Calculated properties

LiCrSi2O6 pyroxene (#15)
functional: r²SCAN+U
magnetic moment: 0.00 μB/atom

Pu7GeBr12 (#148)
functional: r²SCAN+U
band centre from the Fermi level (filled shells, Ge 4p): -1.71 eV
electrons per atom (filled shells, Br 4p): 5.3
band centre from the Fermi level (filled shells, Br 4p): -5.00 eV

Mo2O4(P2O7) (#62)
functional: r2SCAN
electron density of states mass: 8.2 m_e
effective density of conduction states at 300 K: 5.9e+20 per cm³
distance to the next conduction band: 0.00 eV
hole mass: 5.8 m_e
hole density of states mass: 7.6 m_e
effective density of valence states at 300 K: 5.3e+20 per cm³

Ca2Au2Al6Si3 (#107)
functional: r2SCAN
states at the Fermi level: 0.29 per eV per atom